Calculated properties

According to r2SCAN, monoclinic Mg2RhGeSi (space group C2/m) has an elastic constant (C44) of 27.8 GPa, an elastic constant (C55) of 63.6 GPa, an elastic constant (C66) of 46.9 GPa, an elastic constant (C15) of 3.8 GPa, an elastic constant (C25) of 12.8 GPa and an elastic constant (C35) of 1.0 GPa.

According to r2SCAN, orthorhombic ScCu5Ga7 (space group Imm2) has an elastic constant (C44) of 61.8 GPa, an elastic constant (C55) of 64.6 GPa and an elastic constant (C66) of 49.5 GPa.

According to r2SCAN, monoclinic V2W2Mo3 (space group C2/m) has an elastic constant (C44) of 101 GPa, an elastic constant (C55) of 109 GPa, an elastic constant (C66) of 145 GPa, an elastic constant (C15) of -10.9 GPa, an elastic constant (C25) of -18.3 GPa and an elastic constant (C35) of 31.8 GPa.

At the r2SCAN level, Ti2Zn3Ga3 (space group Pmmm) shows an elastic constant (C44) of 80.9 GPa, an elastic constant (C55) of 80.5 GPa and an elastic constant (C66) of 87.1 GPa.

According to r2SCAN, Ca2PdGa3 (space group Cm) has an elastic constant (C46) of 10.6 GPa.

According to r2SCAN, trigonal Y2Pd4InSn (space group P-3m1) has an elastic constant (C11) of 177 GPa, an elastic constant (C12) of 96.3 GPa, an elastic constant (C13) of 79.2 GPa, an elastic constant (C33) of 152 GPa, an elastic constant (C44) of 35.4 GPa and an elastic constant (C14) of -0.4 GPa.

At the r2SCAN+rVV10 level, CdSnSbP (space group Cc) shows an elastic constant (C11) of 91.3 GPa, an elastic constant (C12) of 28.3 GPa, an elastic constant (C13) of 44.2 GPa, an elastic constant (C22) of 91.6 GPa, an elastic constant (C23) of 44.6 GPa and an elastic constant (C33) of 74.4 GPa.

At the r2SCAN+rVV10 level, cubic TbPo (space group Fm-3m) shows an elastic constant (C11) of 160 GPa, an elastic constant (C12) of 13.5 GPa and an elastic constant (C44) of 1.9 GPa.

At the r2SCAN level, Gd6C3Cl5 (space group C2/m) shows an elastic constant (C11) of 143 GPa, an elastic constant (C12) of 24.7 GPa, an elastic constant (C13) of 14.7 GPa, an elastic constant (C22) of 144 GPa, an elastic constant (C23) of 29.8 GPa and an elastic constant (C33) of 72.1 GPa.

According to r2SCAN, FePd4In (space group C2/m) has an elastic constant (C46) of -18.3 GPa.

According to r2SCAN+rVV10, monoclinic CsBaTaS4 (space group P21/m) has an elastic constant (C11) of 22.5 GPa, an elastic constant (C12) of 8.4 GPa, an elastic constant (C13) of 13.4 GPa, an elastic constant (C22) of 41.7 GPa, an elastic constant (C23) of 9.4 GPa and an elastic constant (C33) of 32.8 GPa.

At the r2SCAN level, BaLaPd2 (space group P21/m) shows an elastic constant (C11) of 60.2 GPa, an elastic constant (C12) of 42.2 GPa, an elastic constant (C13) of 28.6 GPa, an elastic constant (C22) of 59.6 GPa, an elastic constant (C23) of 41.4 GPa and an elastic constant (C33) of 67.3 GPa.

According to r2SCAN, tetragonal CoNiPt2 (space group P4/mmm) has an elastic constant (C11) of 422 GPa, an elastic constant (C12) of 107 GPa, an elastic constant (C13) of 171 GPa, an elastic constant (C33) of 311 GPa, an elastic constant (C44) of 124 GPa and an elastic constant (C66) of 66.4 GPa.

According to r2SCAN, Ag2NiCr3Se8 (space group R-3m) has an elastic constant (C11) of 98.5 GPa, an elastic constant (C12) of 61.1 GPa, an elastic constant (C13) of 60.1 GPa, an elastic constant (C33) of 102 GPa, an elastic constant (C44) of 14.8 GPa and an elastic constant (C14) of 2.0 GPa.

At the r2SCAN level, NbRu4Al3 (space group Pmmm) shows an elastic constant (C44) of 119 GPa, an elastic constant (C55) of 122 GPa and an elastic constant (C66) of 112 GPa.

At the r2SCAN level, monoclinic Mg5Ag5Ga2 (space group C2/m) shows an elastic constant (C44) of 39.2 GPa, an elastic constant (C55) of 14.0 GPa, an elastic constant (C66) of 51.9 GPa, an elastic constant (C15) of 4.8 GPa, an elastic constant (C25) of -4.1 GPa and an elastic constant (C35) of 2.4 GPa.

At the r2SCAN level, monoclinic Sc6Si2SbSe3 (space group C2/m) shows an elastic constant (C46) of -9.0 GPa.

According to r2SCAN, tetragonal LaScAu4 (space group P4/mmm) has an elastic constant (C11) of 123 GPa, an elastic constant (C12) of 80.9 GPa, an elastic constant (C13) of 91.0 GPa, an elastic constant (C33) of 172 GPa, an elastic constant (C44) of 33.1 GPa and an elastic constant (C66) of 57.0 GPa.

At the r2SCAN level, hexagonal Zr6CoIn2 (space group P-62m) shows an elastic constant (C11) of 172 GPa, an elastic constant (C12) of 75.8 GPa, an elastic constant (C13) of 69.4 GPa, an elastic constant (C33) of 173 GPa and an elastic constant (C44) of 54.5 GPa.

At the r2SCAN level, orthorhombic SrZn2InGa (space group Imm2) shows an elastic constant (C11) of 110 GPa, an elastic constant (C12) of 12.7 GPa, an elastic constant (C13) of 37.2 GPa, an elastic constant (C22) of 106 GPa, an elastic constant (C23) of 42.8 GPa and an elastic constant (C33) of 102 GPa.

At the r2SCAN level, monoclinic Y5S6 (space group C2/m) shows an elastic constant (C44) of 65.9 GPa, an elastic constant (C55) of 65.7 GPa, an elastic constant (C66) of 50.3 GPa, an elastic constant (C15) of -22.9 GPa, an elastic constant (C25) of 22.1 GPa and an elastic constant (C35) of -0.5 GPa.

At the r2SCAN level, rhombohedral LiGdSe2 (space group R-3m) shows an elastic constant (C11) of 95.4 GPa, an elastic constant (C12) of 27.2 GPa, an elastic constant (C13) of 20.5 GPa, an elastic constant (C33) of 65.5 GPa, an elastic constant (C44) of 17.8 GPa and an elastic constant (C14) of -3.7 GPa.

At the r2SCAN level, Sc2PdSn (space group P21/m) shows an elastic constant (C46) of 2.4 GPa.

According to r2SCAN+rVV10, K3GdAs2S8 (space group C2/c) has an elastic constant (C11) of 38.2 GPa, an elastic constant (C12) of 12.0 GPa, an elastic constant (C13) of 16.6 GPa, an elastic constant (C22) of 28.2 GPa, an elastic constant (C23) of 9.3 GPa and an elastic constant (C33) of 44.5 GPa.

According to r2SCAN+rVV10, Cs2RbNbTe4 (space group I-42m) (remark: elastically unstable) has an elastic constant (C11) of 29.0 GPa, an elastic constant (C12) of 4.8 GPa, an elastic constant (C13) of 4.9 GPa, an elastic constant (C33) of 27.9 GPa, an elastic constant (C44) of -2.8 GPa and an elastic constant (C66) of -2.1 GPa.

According to r2SCAN, monoclinic Mg2CuGa6 (space group C2/m) has an elastic constant (C11) of 94.8 GPa, an elastic constant (C12) of 71.6 GPa, an elastic constant (C13) of 39.1 GPa, an elastic constant (C22) of 95.8 GPa, an elastic constant (C23) of 44.7 GPa and an elastic constant (C33) of 124 GPa.

According to r2SCAN+U, triclinic Zn2V4O9 (space group P-1) has an elastic constant (C44) of 80.1 GPa, an elastic constant (C55) of 68.5 GPa, an elastic constant (C66) of 88.7 GPa, an elastic constant (C14) of 11.7 GPa, an elastic constant (C15) of -9.6 GPa and an elastic constant (C16) of 4.1 GPa.

According to r2SCAN, Hf7SiO16 (space group P-1) has an elastic constant (C44) of 62.8 GPa, an elastic constant (C55) of 91.8 GPa, an elastic constant (C66) of 120 GPa, an elastic constant (C14) of -11.6 GPa, an elastic constant (C15) of 8.8 GPa and an elastic constant (C16) of 23.2 GPa.

According to r2SCAN+rVV10, monoclinic BaSbF (space group P21/m) has an elastic constant (C46) of -7.2 GPa.

According to r2SCAN, tetragonal LaFeRhSi2 (space group I-4m2) has an elastic constant (C11) of 205 GPa, an elastic constant (C12) of 85.8 GPa, an elastic constant (C13) of 72.1 GPa, an elastic constant (C33) of 142 GPa, an elastic constant (C44) of 88.4 GPa and an elastic constant (C66) of 68.0 GPa.

At the r2SCAN level, tetragonal LaCr4N4 (space group I4/m) shows an elastic constant (C16) of -1.7 GPa.

According to r2SCAN+rVV10, trigonal NiGa2S4 (space group P-3m1) has an elastic constant (C11) of 135 GPa, an elastic constant (C12) of 39.9 GPa, an elastic constant (C13) of 14.6 GPa, an elastic constant (C33) of 54.8 GPa, an elastic constant (C44) of 13.7 GPa and an elastic constant (C14) of -0.1 GPa.